First-principles data

Crystal; Symmetry; Method; Remark; Result
Rb2RhF6; P-3m1; HSE06; -; largest magnitude of the magnetisation integrated over one Rh-centred atomic sphere 0.63 μB
Al1 Au3 Pd1; No. 12; r2SCAN; -; calculated energy band gap 0.00 eV
Br2 Cd1 F2 Tl2; No. 139; r2SCAN+rVV10 shifted to the HSE06 gap; -; "refractive index perpendicular to the c axis at 589 nm 2.15; c-axis refractive index at 589 nm 2.13"
Ge2 Ir2 Y1; No. 129; r2SCAN; -; "unscreened Drude ħω_p 3.95 eV; minimum unscreened ħω_p over polarizations 2.21 eV; ħω of the lowest plasmon 19.12 eV; LSPR quality factor −ε′/ε″ (λ = 633 nm) 0.07; α_s (opaque sample) 45 %; luminous transmittance T_lum for a 10 nm thin film 29 %"
Br1 Ca1 P1 Yb1; No. 160; r2SCAN+rVV10; -; "number of 5d electrons per ytterbium atom in filled states 1.5; number of 4f electrons per ytterbium atom in filled states 13.8; occupied Yb 4f band centre relative to E_F -0.12 eV; number of 3p electrons per phosphorus atom in filled states 4.4; occupied P 3p band centre relative to E_F -2.68 eV; number of 4p electrons per bromine atom in filled states 5.5"
Cr1 In2 S4; No. 74; r2SCAN; -; "stiffness matrix element C11 113 GPa; stiffness matrix element C12 39.6 GPa; stiffness matrix element C13 59.0 GPa; stiffness matrix element C22 125 GPa; stiffness matrix element C23 70.4 GPa; stiffness matrix element C33 87.7 GPa"
Ag2GaCrF8; Cmmm; r2SCAN+U shifted to the HSE06 gap; -; "direct absorption onset at α = 1 μm⁻¹ 4.57 eV; calculated excess of the optical onset over the energy gap 0.51 eV; direct absorption onset at α = 10 μm⁻¹ 4.85 eV; direct-transition absorption coefficient α(589 nm) 0.00 per μm; ideal solar cell efficiency η (thickness L = 0.5 μm, direct absorption) 0.0 %"
P3 Pm1 Zn3; No. 194; HSE06; 4f levels left out; calculated energy band gap 0.55 eV